Calculated properties

Zr impurity at a Σ19 [11̄0](331) symmetric tilt GB in fcc Cu, substituting for Cu 3.3 Å from the boundary plane, one solute atom per 1.11 nm² / r2SCAN (remark: this method missed its lab check) / segregation energy from a substitutional site in bulk Cu (negative if bound) -0.27 eV